[r2SCAN with half a core hole] amorphous ternary oxide containing gallium and zinc in a mole ratio of 1 to 2, O atom (neighbours Ga at 1.82 Å (which has 4 O), Zn at 1.95 Å (4 O), Zn at 1.96 Å (4 O)), pristine, quenched model 5, 1 eV broadening, energies calibrated against the measured ZnO peak (remark: such values missed their lab check; a learned potential made the glass): onset of the O K-edge absorption (where the cross-section reaches 0.25 Mb) = 532.28 eV, centroid of the O K-edge absorption (over 528 to 548 eV) = 538.86 eV, peak energy of the O K-edge absorption (1st of 2 peaks) = 535.9 eV, peak energy of the O K-edge absorption (2nd of 2 peaks) = 542.5 eV
[r2SCAN with a full core hole] amorphous ternary oxide containing indium and zinc in a mole ratio of 5 to 1, O atom (neighbours In at 2.10 Å (which has 5 O), In at 2.17 Å (6 O), In at 2.24 Å (6 O), In at 2.26 Å (6 O)), pristine, quenched model 4, 1 eV broadening, energies calibrated against the measured ZnO peak (remark: such values missed their lab check; a learned potential made the glass): onset of the O K-edge absorption (where the cross-section reaches 0.25 Mb) = 531.49 eV, centroid of the O K-edge absorption (over 528 to 548 eV) = 538.22 eV, peak energy of the O K-edge absorption (1st of 4 peaks) = 533.4 eV, peak energy of the O K-edge absorption (2nd of 4 peaks) = 536.2 eV, peak energy of the O K-edge absorption (3rd of 4 peaks) = 538.7 eV, peak energy of the O K-edge absorption (4th of 4 peaks) = 541.5 eV